Computed values

| crystal | space group | method | result |
|---|---|---|---|
| Ba3Pd8 | R3m | BEEF-vdW | E_form -0.52 eV atom⁻¹ |
| cotunnite-type barium hydride | - | the study of doping limits (r²SCAN, against HSE06's band edges) | p-type doping limit relative to the valence band maximum 2.24 eV; n-type doping limit below the conduction band minimum -0.27 eV; larger of the n-type and p-type doping limits 2.24 eV |